CaCu11Si (#2) was studied in DFT (PBEsol), where its density of states within about 0.4 eV of the Fermi level equals 0.325 states/eV per atom.

Within r2SCAN+D3(BJ)-ATM, Ti2SnO6 (#162) is found to have a mean electron mass of 0.85 m_e.

Zn3TeSe2 (#24) was studied in r2SCAN meta-GGA (remark: doubtful), where its hole mass (harmonic mean over directions) equals 0.404 m_e.

The (101) surface of MgHf2Ir3 (#123) (15.0 Å film) was studied in DFT (PBEsol), where its density of states within about 0.2 eV of the Fermi level equals 0.483 states/eV per atom.

The (11-20) surface of MgZr2N (#160) (4.9 Å film) was studied in DFT (PBEsol), where its work function equals 3.35 eV.

Within r2SCAN+SOC, the (11-20) surface of Ta2BP (P63/mmc) (5.0 Å film) is found to have a density of states within about 0.2 eV of the Fermi level of 0.427 states/eV per atom.

The (10-10) surface of Ti2ZnAl3 (#194) (4.4 Å film) was studied in HSE06 hybrid DFT (remark: doubtful: it includes the strain energy of another functional's geometry), where its surface energy equals 1.72 J/m2.

Hf5MoN6 (#187) was studied in r2SCAN meta-GGA, where its density of states within about 0.4 eV of the Fermi level equals 0.380 states/eV per atom.

Within DFT-LDA, Ba2CuZn7 (#115) is found to have a density of states within about 0.4 eV of the Fermi level of 0.586 states/eV per atom.

Neutral interstitial Hf (Hf_i) in Ba3Hf2VO9 (#164) (30-atom cell) was studied in DFT-LDA, where its spin polarisation near the Fermi level equals 61.13 %, its net spin moment of the cell equals 3.926 μB and its largest spin moment on one atom equals 1.796 μB.

WMoS3Te (Cm) was studied in DFT-LDA, where its hole mass (harmonic mean over directions) equals 0.985 m_e.

Within r2SCAN meta-GGA, the (0001) surface of Pt2AuTe3 (#164) (5.1 Å film) is found to have an electron affinity of 5.10 eV.

A Sb substitutional on vanadium (Sb_V) in tetragonal scheelite bismuth vanadium tetraoxide (1 in 4) was studied in B3PW91, where its computed widest gap near the Fermi level equals 3.696 eV and its computed gap between filled and empty levels equals 3.696 eV.

Within r2SCAN meta-GGA, neutral antisite Sn on the Te sublattice (Sn_Te) (site 2 of 2) in SnSTe (#5) (24-atom cell, from the pure elements) is found to have a defect formation energy of 0.10 eV.

A free-standing 2D crystal of Sc2Bi2Sb2Te9 (#8) (2 layers) was studied in HSE03, where its ionization energy equals 5.19 eV.

Within HSEsol, the (100) surface of Zr5Cu2Al (I4/mmm) (6.4 Å film) is found to have a density of states within about 0.2 eV of the Fermi level of 0.727 states/eV per atom.

Within r2SCAN meta-GGA, a neutral Au monovacancy (V_Au) (site 3 of 3) in TaAu5 (#123) (24-atom cell, Au-rich) is found to have a defect formation energy of 1.73 eV.

A free-standing 2D crystal of SrCdAsI (#166) (1 layer) was studied in HSE06+D3, where its computed smallest direct gap equals 1.449 eV.

A sheet of ScOBr was studied in DFT-LDA, where its electron affinity equals 4.37 eV.

Within DFT (PBEsol), SrMgCu2Si2 (#164) is found to have a density of states within about 0.4 eV of the Fermi level of 0.394 states/eV per atom.

Sc5MnCu4 (#123) was studied in HISS, where its computed band gap equals 0.00 eV.

Within r2SCAN+D3(BJ), a free-standing 2D crystal of InGaSeTe (#186) (1 layer) is found to have a cleavage energy of 0.26 J/m2.

Sr8AsP5 (#82) was studied in HSE06 hybrid DFT, where its density of states within about 0.4 eV of the Fermi level equals 0.730 states/eV per atom.

Within r2SCAN meta-GGA, a Ti substitutional on vanadium (Ti_V) in L12 VIr3 (1 in 8) is found to have a substitution energy of -1.16 eV.

Within DFT (PBEsol), the (001) surface of Ni8ZnSi2 (#71) (15.8 Å film) is found to have a computed band gap of 0.00 eV.

Neutral antisite Bi on the I sublattice (Bi_I) in PrBi2O4I (#123) (32-atom cell, from the pure elements) was studied in r2SCAN meta-GGA, where its defect formation energy equals 3.21 eV.

Within optB88-vdW, the (10-10) surface of Zr3CuAl3Si2 (P-62m) (17.4 Å film) is found to have a work function of 3.41 eV.

A neutral Ti vacancy in Ti2ZnAl (P4/mmm) (32-atom cell) was studied in DFT (PBEsol), where its density of states within about 0.4 eV of the Fermi level equals 0.927 states/eV per atom.

Within r2SCAN+D4, the neutral Xe interstitial (Xe_i) in Cd2Zn2S3Se (#156) (32-atom cell) is found to have a computed widest gap near the Fermi level of 0.542 eV and a computed gap between filled and empty levels of 0.542 eV.

Within DFT-LDA, ZnAl4As4Se (#160) (remark: doubtful) is found to have a mean electron mass of 0.11 m_e.

The (11-20) surface of YScAl2N4 (#160) (7.8 Å film) was studied in HISS, where its ionization energy equals 4.38 eV.

A neutral Mg monovacancy (V_Mg) in MgCd3Te4 (#121) (40-atom cell, from the pure elements) was studied in MACE-MPA-0 (machine-learned potential), where its defect formation energy equals 1.96 eV.